| formula | symmetry | case | method | remark | result |
|---|---|---|---|---|---|
| the gas-phase dissociative electron attachment e⁻ + SnH(OMe)3 → Sn(OMe)3 + H⁻ | - | - | ωB97M-V//ωB97X-D3(BJ) | not checked against measurements | thermodynamic energy threshold E_thr at 0 K 2.23 eV |
| amorphous In-Ga-Zn oxide (In:Ga:Zn = 4:1:1) | - | O atom (neighbours In at 2.06 Å (which has 5 O), In at 2.10 Å (5 O), In at 2.13 Å (5 O); 2.61 Å from the defect) at an O vacancy (charge 0; the missing O was bonded to 2 In and 2 Ga; nearest metals Ga at 1.5 Å, Ga at 1.7 Å, In at 2.3 Å, In at 2.4 Å and Ga at 3.4 Å), 1 eV broadening, energy scale calibrated to ZnO's measured peak | r2SCAN with a full core hole | such values missed their lab check; a learned potential made the glass; the structure isn't a minimum in HSE06 | X-ray absorption onset E_onset at the O K edge (0.25 Mb criterion) 531.13 eV; O K-edge XAS intensity-weighted average energy (IWAE, 528–548 eV) 538.18 eV; position of the 1st of 2 absorption peaks at the O K edge 533.2 eV; energy of the 2nd of 2 peaks in the O K-edge XANES 538.3 eV |
| Cl on O's site in amorphous Ga-Zn oxide (Ga:Zn = 1:1) | - | at an O site originally bonded to Ga at 1.84 Å, Ga at 1.89 Å, Zn at 1.91 Å, Fermi level at the conduction band minimum, against ½Cl2 and ½O2 | HSE06 | a learned potential made the glass; not checked against measurements; one site in one model; includes a lasting rearrangement of the glass | formation energy in charge state -1 2.38 eV |
| clean NiSi(010) (Pnma setting, b the shortest axis) | - | surface Si atom (bonded to 4 Ni, and to O of the adsorbate; 0.1 Å above the adsorbate-free surface's top heavy atom; one of 2 alike) beside reacted O2 (split into 2 × O (on Si)), at a coverage of 0.89/nm² | r2SCAN+rVV10 | the thin slab distorts; the surface is metastable, as it has a lower form; other products may be lower | smallest bonded Si–Ni distance 2.28 angstrom; length of the longest silicon–nickel bond 2.38 angstrom; bond length between surface Si and adsorbate O 1.70 angstrom |
| fluorinated monoclinic HfO2(-111), with 18.3 F per nm² | - | surface Hf atom (bonded to 5 F, and to F of the adsorbate; 0.1 Å above the adsorbate-free surface's top heavy atom) beside reacted F2 (split into 2 × F (on Hf)), coverage 0.76 per nm² | r2SCAN+rVV10 | the surface is metastable, as it has a lower form; other products may be lower | smallest bonded Hf–F distance 1.86 angstrom; length of the longest hafnium–fluorine bond 2.31 angstrom; bond length between surface Hf and adsorbate F 1.89 angstrom |
| Co(0001) (clean surface) | - | ordered monolayer of the phosphonic acid C12H27O3P (R-PO(OH)2 → RPO3* + H2, R = dodecyl), 3.81 × 10¹⁴ molecules/cm², 1 per cell | BEEF-vdW on rev-vdW-DF2 geometries | not checked against measurements; uncertain by about 0.2 μB | spin moment of the ferromagnetic slab after coating minus that before 0.3 μB per molecule |
| Mg1 O1 | Fm-3m | primary knock-on oxygen atom, 6 Mg nearest neighbours, 184-atom supercell at 0 K, initial velocity ~3° from [211] and 33° from the vector to one of those neighbours, aimed to miss the Mg atom 1.8 Å ahead by 1.1 Å | r2SCAN molecular dynamics | - | maximum PKA displacement at a recoil energy of 42.8 eV 2.94 angstrom; maximum PKA displacement at a recoil energy of 51.4 eV 3.86 angstrom; maximum PKA displacement at a recoil energy of 61.6 eV 3.77 angstrom |
| V_O near the a-SiO2/a-InGaZnO4 interface, model 2 | - | 0.5 Å into the amorphous SiO2 from interface 2, total charge +2, reaction: H in the O vacancy + H on a nearby anion → the vacancy + H2 | r²SCAN | one path at one site in one model; the reactants have a lower arrangement; only H's modes are counted; not checked against measurements | zero-point energy of the transition state minus that of the reactant state, with hydrogen -0.120 eV; zero-point energy contribution to the forward reaction barrier for deuterium -0.085 eV; zero-point shift of the backward barrier, protium 0.035 eV; zero-point vibrational energy correction to the reverse activation barrier, deuterium isotope 0.025 eV; zero-point energy correction to the reaction energy, with hydrogen -0.155 eV; zero-point energy correction to the reaction energy, with deuterium -0.109 eV |